Computed values

Compound & Space group & Method & Mean atomic volume [Å³ per atom] \\
\hline
monoclinic YLuW₂N₆ & C2/c, No. 15 & GGA-PBEsol & 14.9 \\